Simulation summary

N2 Sc1 Zr1 [R-3m], spin-orbit: if heavy by r2SCAN meta-GGA -> r2SCAN resistivity of a square wire of width 8 nm at 300 K, including any spin-orbit correction 26.3 uOhm cm
CsPN2 [Cmce], temperature: 600, bands: hse06, carriers: holes, doping: 19 by perturbation theory (r2SCAN) -> ε_inf specified in the AMSET settings 3.6
Nb4SiC2 [Cmcm] by linear response in r2SCAN -> electron-phonon coupling constant λ 0.42
Pt1 Sb1 Te1 [P213] by r2SCAN meta-GGA -> ΔHf -0.4 eV atom⁻¹
Cu2 Ge1 S2 Te2 Zn1 [C2], temperature: 300, carriers: electrons, doping: 19 by r2SCAN meta-GGA -> calculated electronic band gap Eg with SOC included 0.38 eV
SrCaYBiO6 [P21] by r2SCAN meta-GGA -> calculated Kane parameter Ep for the transition across the lowest direct bandgap 0.03 eV
Cs3 Se2 Te2 [P-1] by r2SCAN+rVV10 -> ΔHf -1.0 eV atom⁻¹
RbC3O3 [C2/m] by r2SCAN+rVV10 -> total magnetic moment per atom 0.0 μB/atom
Ag2 Cd1 Si1 Te4 [I-42m] by strained cells' stresses (r2SCAN) -> P-wave modulus M as provided to AMSET 64 GPa
ordered GaSb0.75As0.25 [R3m] by r2SCAN+rVV10, with independent particles -> extinction coefficient κ of the film at a wavelength of 193 nm 2.43, refractive index n of the film at 193 nm 0.91, thickness for OD 3 at 193 nm 46 nm
B12 Ca1 Nd1 [Fm-3m] by r2SCAN meta-GGA -> photon-energy span of the optically clear window above the lowest-lying plasmon mode 0.61 eV, bandwidth of hyperbolic dispersion 0.00 eV, C*ab 15, color coordinate L* 51, a* -7, b* -13
wolframite-type MgWO4 [P2/c] by r2SCAN meta-GGA -> total (electronic + ionic) dielectric constant 13 [experiment: static permittivity 18 (298 K, eps22 component, 5-500 kHz)]